DFT results

Zn3Ag3Mg [P63/m] was studied in PET-MAD-S 1.6 (machine-learned potential), where its formation energy equals -0.10 eV per atom.

CuPdSr3 [P21/m] was studied in hybrid DFT (HSE06) (remark: doubtful: it includes the strain energy of another functional's geometry), where its formation energy equals -0.31 eV per atom.

Bi2CdCa2 [Cmc21] was studied in r²SCAN+D3(BJ)-ATM+SOC (remark: doubtful: it includes the strain energy of another functional's geometry), where its formation energy equals -0.79 eV per atom.

Within DFT (r2SCAN), Hf2PSe [R3m] is found to have a formation energy of -1.29 eV per atom.